DFT results

Q: What does HSE06 hybrid DFT give for CuCdInS$_3$ (Cm)?
A: The electron effective mass is 0.14 electron masses.

Q: What does PET-OMAD-S (machine-learned potential) give for Cd7S5Se2 (R3m)?
A: The bulk modulus is 58 GPa.